GGA-PBEsol predicts that rhombohedral SrSi$_{2}$ [R$\bar{3}$m] (remark: doubtful) has a Drude plasma energy (in the basal plane) of 2.038 eV.